DFT results

[PBEsol+SOC] hexagonal UPt₃, (0001)-oriented surface, film thickness 9.9 Å (remark: doubtful): magnetic moment per atom = 0.26 μB/atom